HSE06 run on c-BN, Vac_{B}–C_{B} center, charge 0, spin 1, about Cs symmetry, nucleus: B with 4 N at 1.51 to 1.58 Å, 1.51 Å from the atom with the most spin finished: ¹¹B nuclear quadrupole coupling eQV_zz/h = -0.51 MHz, η = 0.40, net spin within the atom's Voronoi cell = -0.008 electrons, spin-up minus spin-down s occupation in the atom's PAW sphere = -0.004 electrons, p-orbital spin population in the atom's PAW sphere = -0.012 electrons
HSE06 run on α-quartz SiO2 (P3_221, no. 154), S_{O}–B_{Si} center, charge +2, spin 1/2, about C1 symmetry, nucleus: B with 3 O at 1.32 to 1.52 Å, part of the defect, 3.53 Å from the atom with the most spin finished: ¹¹B nuclear quadrupole coupling eQV_zz/h = 3.08 MHz, η = 0.87, net spin within the atom's Voronoi cell = 0.000 electrons
HSE06 run on wurtzite GaN (P6_3mc, no. 186), Be_{i}–B_{Ga} center, charge +1, spin 1/2, about Cs symmetry, nucleus: B with 3 N at 1.51 to 1.65 Å and 1 Be at 1.89 Å, part of the defect and with the most spin (remark: this charge is never the stable one) finished: ¹¹B nuclear quadrupole coupling eQV_zz/h = 1.09 MHz, η = 0.74, net spin within the atom's Voronoi cell = 0.502 electrons, spin-up minus spin-down s occupation in the atom's PAW sphere = 0.055 electrons, p-orbital spin population in the atom's PAW sphere = 0.245 electrons
HSE06 run on 4H-SiC, Mg_{Si}–B_{Si} center, 4H polytype, charge -2, spin 1/2, on the quasi-cubic site of Si and the quasi-cubic site of Si, about C1 symmetry, nucleus: B with 4 C at 1.67 to 1.78 Å, part of the defect, 1.67 Å from the atom with the most spin finished: ¹¹B nuclear quadrupole coupling eQV_zz/h = -0.50 MHz, η = 0.80, net spin within the atom's Voronoi cell = -0.006 electrons, spin-up minus spin-down s occupation in the atom's PAW sphere = -0.004 electrons, p-orbital spin population in the atom's PAW sphere = -0.009 electrons